First-principles data

According to ωB97M-V/SMD//B3LYP-D4, the aqueous cleavage of the Si-C bond of SiF3-CH3 (a cluster model of a low-k organosilicate) by OH⁻ (1 further explicit water, etchant at 1 mol/L, associative path) (remark: this method missed its lab check; with so few waters the barrier may be far off) has a log10 of the bimolecular Eyring rate constant per bond (L mol⁻¹ s⁻¹, 25 °C, dilute limit) of 0.4.